Computed values

the aqueous equilibrium [Ag(NO3)(H2O)3] + NO3⁻ ⇌ [Ag(NO3)2(H2O)2]⁻ + H2O, ligand, in any protonation state: nitrate / ωB97M-V/SMD//B3LYP-D4 with no outer waters (remark: this method missed its lab check; the method's mean absolute error on like measurements is 9.3 log units) / log10 of the binding constant at 25 °C -1.1 / standard Gibbs energy of reaction at 25 °C 6.2 kJ/mol
reaction [Ru(C2H4NO2)2(H2O)2]⁺ + C2H4NO2⁻ ⇌ [Ru(C2H4NO2)3] + 2 H2O in aqueous solution, ligand, in any protonation state: glycinate / PBE0-D3(BJ)/SMD//B3LYP-D4 with 12 explicit outer waters (remark: the same calculation in ωB97M-V/SMD missed its lab check; the method's mean absolute error on like measurements is 3.3 log units) / log10 of the binding constant at 25 °C 9.2
solution-phase equilibrium C2H8N2 + [Cd(C2H8N2)(H2O)4]²⁺ ⇌ [Cd(C2H8N2)2(H2O)2]²⁺ + 2 H2O (solvent: water), ligand, in any protonation state: ethylenediamine / r2SCAN-D4/SMD//B3LYP-D4 with no outer waters (remark: the same calculation in ωB97M-V/SMD missed its lab check; the method's mean absolute error on like measurements is 10.1 log units) / log10 of the binding constant at 25 °C 9.5
the aqueous equilibrium [Zn(H2O)6]²⁺ + C5H10NO2S⁻ ⇌ [Zn(C5H10NO2S)(H2O)3]⁺ + 3 H2O, ligand, in any protonation state: L-methioninate / LC-ωPBE-D3(BJ)/SMD//B3LYP-D4 with no outer waters (remark: the same calculation in ωB97M-V/SMD missed its lab check; the method's mean absolute error on like measurements is 10.4 log units) / log10 of the binding constant at 25 °C 17.6
the aqueous equilibrium [Pb(SO4)(H2O)3] + SO4²⁻ ⇌ [Pb(SO4)2(H2O)3]²⁻, ligand, in any protonation state: sulfate / LC-ωPBE-D3(BJ)/SMD//B3LYP-D4 with no outer waters (remark: the same calculation in ωB97M-V/SMD missed its lab check; the method's mean absolute error on like measurements is 10.4 log units) / log10 of the binding constant at 25 °C 4.3
the aqueous equilibrium [Ru(H2O)6]²⁺ + Br⁻ ⇌ [RuBr(H2O)5]⁺ + H2O / ωB97M-V/C-PCM//B3LYP-D4 with no outer waters (remark: the same calculation in ωB97M-V/SMD missed its lab check) / log10 of the binding constant at 25 °C 7.1
displacement of 2 H2O from aqueous [Pb(C2O4)(H2O)2] by C2O4²⁻ to form [Pb(C2O4)2]²⁻, ligand, in any protonation state: oxalate / ωB97M-V/C-PCM//B3LYP-D4 with no outer waters (remark: the same calculation in ωB97M-V/SMD missed its lab check) / log10 of the binding constant at 25 °C 14.4
the aqueous equilibrium [Ag(C2H4NO2)(H2O)3] + C2H4NO2⁻ ⇌ [Ag(C2H4NO2)2]⁻ + 3 H2O, ligand, in any protonation state: glycinate / DLPNO-CCSD(T)/CBS//B3LYP-D4 plus ωB97M-V/SMD solvation with no outer waters (remark: the same calculation in ωB97M-V/SMD missed its lab check; the method's mean absolute error on like measurements is 9.5 log units) / log10 of the binding constant at 25 °C 10.9
ligand exchange [Al(C2H4NO2)(H2O)4]²⁺ + C2H4NO2⁻ ⇄ [Al(C2H4NO2)2(H2O)2]⁺ + 2 H2O in aqueous medium, ligand, in any protonation state: glycinate / r2SCAN-D4/SMD//B3LYP-D4 with no outer waters (remark: the same calculation in ωB97M-V/SMD missed its lab check; the method's mean absolute error on like measurements is 10.1 log units) / log10 of the binding constant at 25 °C 16.9
reaction of [Ba(H2O)9]²⁺ with C4H4O6²⁻ in water to give [Ba(C4H4O6)(H2O)6] and 3 H2O, ligand, in any protonation state: L-tartrate / ωB97M-V/SMD//B3LYP-D4 with no outer waters (remark: this method missed its lab check; the method's mean absolute error on like measurements is 9.3 log units) / log10 of the binding constant at 25 °C 4.8 / standard Gibbs energy of reaction at 25 °C -27.5 kJ/mol
complex formation step C3H4N2 + [Rh(H2O)6]³⁺ ⇌ [Rh(C3H4N2)(H2O)5]³⁺ + H2O in aqueous medium, ligand, in any protonation state: pyrazole / ωB97M-V/SMD//B3LYP-D4 with 12 explicit outer waters (remark: this method missed its lab check; the method's mean absolute error on like measurements is 2.5 log units) / log10 of the binding constant at 25 °C 11.0 / standard Gibbs energy of reaction at 25 °C -62.5 kJ/mol
[Ga(H2O)6]³⁺ + C7H5N2⁻ ⇌ [Ga(C7H6N2)(OH)(H2O)4]²⁺ + H2O in water, ligand, in any protonation state: benzimidazole / PBE0-D3(BJ)/SMD//B3LYP-D4 with 12 explicit outer waters (remark: the same calculation in ωB97M-V/SMD missed its lab check; the method's mean absolute error on like measurements is 3.3 log units) / log10 of the binding constant at 25 °C 14.4